Computed values

At the r2SCAN level, AlCr4Ti (No. 216) shows an interband ε2 at 3 eV of 21 and an interband ε2 at 5 eV of 11.
At the r2SCAN level, CuGeTa4 (No. 97) shows a N(EF) with SOC of 0.54 per eV per atom.
At the r2SCAN level, CuLaP (No. 187) shows a lanthanum 5d density of states at the Fermi energy per eV per lanthanum atom of 1.34, a lanthanum 4f density of states at the Fermi energy per eV per lanthanum atom of 0.085, a copper 3d density of states at the Fermi energy per eV per copper atom of 0.095 and a phosphorus 3p density of states at the Fermi energy per eV per phosphorus atom of 0.13.
According to r2SCAN, CoFeSiTi (No. 216) has a ΔHf of -0.57 eV/atom.
At the r²SCAN+rVV10 level, RbOsH2Br8 (P-1) shows a mean-field ordering temperature of 89 K, a Curie–Weiss temperature of -139 K, a magnon energy bandwidth of 20 meV and a maximum spin-wave velocity of 17 km/s.
At the r2SCAN level, AgAu3Ba4 (No. 25) shows a 5p orbital population per Ba atom (occupied states) of 6.0, a DOS-weighted average of E − EF over occupied Ba 5p states of -14.35 eV, a 4d orbital population per Ag atom (occupied states) of 9.9, a DOS-weighted average of E − EF over occupied Ag 4d states of -5.07 eV, a 5d orbital population per Au atom (occupied states) of 9.8 and a DOS-weighted average of E − EF over occupied Au 5d states of -4.60 eV.
At the r2SCAN level, F6KNaTi (No. 149) shows a ΔHf of -3.48 eV/atom.
According to r2SCAN, C4RuSc3 (No. 71) has a 3d orbital population per Sc atom (occupied states) of 1.8, a DOS-weighted average of E − EF over occupied Sc 3d states of -3.25 eV, a 4d orbital population per Ru atom (occupied states) of 7.1, a DOS-weighted average of E − EF over occupied Ru 4d states of -2.95 eV, a 2p orbital population per C atom (occupied states) of 3.3 and a DOS-weighted average of E − EF over occupied C 2p states of -4.75 eV.
According to r²SCAN+U shifted to the HSE06 gap, MgFe4(PO4)4 (P-1) has a refractive index at 589 nm for light polarized at 12° to b of 1.67, a RI at 589 nm (vibration direction 32° from a) of 1.71 and a refractive index n for 589 nm light polarised at 27° to the c axis of 1.73.
According to r2SCAN, the 193Ir Mössbauer resonance in InIr4Sb3Sr2 (No. 115) has a mean IS (vs. metallic Ir) of -0.57 mm/s.
At the r²SCAN+rVV10 level, LaSe2 (lanthanum diselenide) (No. 28) shows an average electron effective mass of 0.42 m0.
According to r2SCAN, Mg2Se3O8 (C2/c) has a C44 of 27.7 GPa, a C55 of 39.5 GPa, a C66 of 16.2 GPa, a C15 of -2.0 GPa, a C25 of 4.8 GPa and a C35 of -12.4 GPa.
At the r²SCAN+U level, Mg3Fe2O7 (Cmc21) shows a 3d orbital population per Fe atom (occupied states) of 5.6, an occupied Fe 3d band center relative to the valence band maximum of -5.93 eV, a 2p orbital population per O atom (occupied states) of 5.2 and an occupied O 2p band center relative to the valence band maximum of -2.89 eV.
According to r2SCAN, CuPd2Rh (No. 123) has an interband ε2 at 3 eV of 12 and an interband ε2 at 5 eV of 5.0.
At the r2SCAN level, In3Ti4 (No. 191) shows an interband ε2 at 3 eV of 10 and an interband ε2 at 5 eV of 16.
At the r2SCAN level, Ga2NSr6 (No. 14) shows a ΔHf of -0.44 eV/atom.